First-principles data

Compound & Symmetry & Case & Theory & Result \\
\hline
Laves phase Fe₃U₂Ge & - & (10-10) slab, terminated by a half layer of Ge over 2 Fe & r2SCAN & outer atoms move out from slab middle (Ge) -0.08 Å \\
ErNi2B2 & C2/c & (310) surface, ending in NiB2 over Er & r2SCAN & tensile surface stress averaged over directions 1.9 N/m \\
EuSi2 & I41/amd & (101) surface, ending in Eu over Si & r2SCAN & tensile surface stress averaged over directions 0.5 N/m \\
Mo₂Ta₂C₃ & C2/m & (001) slab, terminated by Mo over C & r2SCAN & surface energy 2.35 J/m2 \\